Computed values

[HSE] C in Fd-3m, substitutional Mg adjacent to substitutional Ge, charge +1, spin 1/2, about Cs symmetry, nucleus: C with 3 C at 1.47 to 1.60 Å and 1 Mg at 1.86 Å, with the most spin: isotropic ¹³C hyperfine coupling constant = 67.9 MHz, dipolar part of the ¹³C hyperfine interaction, (A∥ − A_iso)/2 = 42.8 MHz, ∫(ρ↑ − ρ↓) dV over the atom's Voronoi cell = 0.353 electrons, net s-electron spin within the atom's projector augmented-wave sphere = 0.017 electrons, p-projected spin magnetization within the atom's PAW sphere = 0.231 electrons
[PBEsol on HSE06 geometries] 4H-SiC in P63mc, Mg on Si's site next to Ti on Si's site, 4H polytype, charge 0, spin 1, on the quasi-cubic site of Si and the quasi-cubic site of Si, about C1 symmetry, nucleus: C with 3 Si at 1.83 to 1.85 Å and 1 Mg at 2.12 Å, 3.43 Å from the atom with the most spin (remark: the ground state is unsure): isotropic ¹³C hyperfine coupling constant = 8.59 MHz, dipolar part of the ¹³C hyperfine interaction, (A∥ − A_iso)/2 = 9.58 MHz, ∫(ρ↑ − ρ↓) dV over the atom's Voronoi cell = 0.211 electrons